Calculated properties

GGA-PBE gives the bismuth manganese iron oxide Bi2MnFeO6 (P4/mmm) a density of states within about 0.2 eV of the Fermi level of 0.375 states/eV per atom, a spin polarisation near the Fermi level of -42.36 % and a largest spin moment on one atom of 3.249 μB. GGA-PBE predicts that Pd4GeTi (P-6m2) (at 6 GPa) has a density of states within about 0.2 eV of the Fermi level of 0.713 states/eV per atom. rSCAN predicts that the strontium hafnium copper antimonide SrHfCu2Sb4 (P4mm) (pressurized to 2 GPa) has a density of states within about 0.2 eV of the Fermi level of 0.346 states/eV per atom. GGA-PBEsol predicts that In2NAs (P3m1) (-1% biaxial strain in the (10-10) plane) has a density of states within about 0.2 eV of the Fermi level of 0.189 states/eV per atom, an energy relative to the unstrained cell of 1.720 meV/atom and a mean in-plane stress, positive in tension of -1.251 GPa.